DFT results

Calculations on Sn₂CuAu [P3m1, trigonal] with WC (remark: doubtful) yield an electronic density of states near the Fermi level (within about 0.4 eV) of 0.322 states/eV per atom. With DFT (PBEsol), we obtain for a substitutional antimony impurity at the niobium site in niobium monohydride [I4/mmm, tetragonal] (1/16 substitution) an electronic density of states near the Fermi level (within about 0.4 eV) of 0.549 states/eV per atom.